| Crystal | Space group | Theory | Remark | Formation energy per atom [eV/atom] |
|---|---|---|---|---|
| Cs2LiSb | #63 | rev-vdW-DF2 | doubtful: it includes the strain energy of another functional's geometry | -0.5 |